HSE run on hexagonal gallium(III) nitride, nearest-neighbor Mn_Ga–As_N pair, charge -1, spin 5/2, about C3v symmetry, nucleus: As with 3 Ga at 2.25 Å and 1 Mn at 2.35 Å, part of the defect, 2.35 Å from the atom with the most spin finished: CQ(⁷⁵As) = -45.9 MHz, nuclear quadrupole coupling asymmetry η = 0.00, ∫(ρ↑ − ρ↓) dV over the atom's Voronoi cell = 0.049 electrons, s-projected spin magnetization within the atom's PAW sphere = 0.007 electrons, p-projected spin magnetization within the atom's PAW sphere = -0.002 electrons, d-orbital spin population in the atom's PAW sphere = 0.009 electrons
PBEsol on HSE06 geometries run on zinc-blende GaAs (space group F-43m), Ga on As's site next to Si on As's site, charge 0, spin 1/2, about C1 symmetry, nucleus: As with 4 Ga at 2.45 to 2.47 Å, 4.01 Å from the atom with the most spin (remark: sensitive to the k-mesh) finished: CQ(⁷⁵As) = -25.4 MHz, ∫(ρ↑ − ρ↓) dV over the atom's Voronoi cell = 0.057 electrons
DD-PBE0 on HSE06 geometries run on rutile germania (space group P4_2/mnm), nearest-neighbor Vac_Ge–As_Ge pair, charge -2, spin 1/2, about C1 symmetry, nucleus: As with 6 O at 1.71 to 1.93 Å, part of the defect, 4.41 Å from the atom with the most spin finished: CQ(⁷⁵As) = 78.3 MHz, ∫(ρ↑ − ρ↓) dV over the atom's Voronoi cell = 0.000 electrons